Formula & Symmetry & Case & Method & Remark & Result \\
\hline
W4S7Se & Cm & - & rev-vdW-DF2 & doubtful: it includes the strain energy of another functional's geometry & ΔEf -0.95 eV atom⁻¹ \\
CaAgIn5 & P4/mmm & - & PBEsol & - & electronic DOS in a window of about ±0.2 eV centered on the Fermi energy 0.403 states/eV per atom \\
BeAlSiP3 & Cc & - & PET-OMat-S+D3(BJ) (machine-learned potential) & - & bulk elastic modulus 93 GPa \\
CaCu2O4 & Pmna & - & PBEsol & - & θD^el 416.9 K \\
Ga2Al3PN4 & R3m & - & SevenNet-0 (machine-learned potential) & - & atomic volume 12.7 Å^3/atom \\
AlBN2 & R3m & - & HSE06 & - & calculated bandgap energy 4.52 eV \\
BaLa3Zn2 & P4mm & - & PBEsol & - & Voigt–Reuss–Hill shear modulus 18.92 GPa; polycrystalline Young's modulus (Hill) 46.27 GPa; elastic constant C11 53.39 GPa; elastic constant C12 20.59 GPa; elastic constant C13 15.67 GPa; elastic constant C33 42.20 GPa \\
Mg2CdZnSe4 & R3m & - & r²SCAN & - & effective mass of electrons 0.16 m0 \\
SrMgZnGa2 & I-4m2 & +1.5% biaxial strain in the (110) plane & mBEEF & - & calculated bandgap energy 0.00 eV \\
Pt2AgAu & P2/m & - & LDA & - & softest optical mode frequency at q = 0 (negative if unstable) 73.33 cm^-1 \\
Ga2PSb & Pmn2_1 & - & PET-OMAD-S (machine-learned potential) & - & atomic volume 23.9 Å^3/atom \\
SrCaO2 & Pnma & - & PBEsol & - & effective mass of electrons 0.41 m0 \\
Sc3AsS2Se4 & Cm & - & BEEF-vdW & - & ΔEf -1.37 eV atom⁻¹ \\
Ag2HfWO6 & R-3 & - & PET-OMAD-S (machine-learned potential) & - & bulk elastic modulus 182 GPa \\
Al2PSb & R3m & - & r²SCAN & - & crystallographic density Dx 3.467 g/cm^3; mean NN distance 2.453 Å; lattice parameter a 4.113 Å; c lattice constant 20.27 Å; mean Al-site bond distance (CN = 4) 2.528 Å \\
SrCo3Al2 & P6/mmm & - & r²SCAN & - & electronic DOS in a window of about ±0.4 eV centered on the Fermi energy 0.521 states/eV per atom; spin polarization around the Fermi energy -36.63 %; max. Γ phonon freq. (computed cell) 379.8 cm^-1; highest spin magnetic moment among all atomic sites 1.474 μB \\